Computed values

We ran DFT (r2SCAN) on Ge2 O8 Ra3 Zn1 (space group P-3m1, #164) and found that its effective mass of electrons is 0.33 m_0.